DFT results

Task: estimate the HISS result for a substitutional Se impurity adjacent to H at an interstitial site (Se_Si–Hᵢ) in diamond cubic elemental silicon (spin-polarized, total moment 0 μB at charge state +1 and 1 μB at charge state 0) (remark: depends on the cell's size; such barriers missed their lab check, and real ones can be far lower).
Answer: Marcus capture barrier (electron capture at charge +1) 0.00 eV

Task: estimate the DD-r2SCAN result for a native Si interstitial (Siᵢ) in alpha-quartz silicon(IV) oxide (total magnetic moment 0 μB for q = +4 and 1 μB for q = +3, metastable configuration at q = +4) (remark: one charge is never the lowest (negative U); an unsure charge correction; other motions may carry the capture; the carrier moves to other atoms on the way, and a lower barrier may exist; one vibration describes it poorly; such barriers missed their lab check, and real ones can be far lower).
Answer: Marcus capture barrier (electron capture at charge +4) 1.38 eV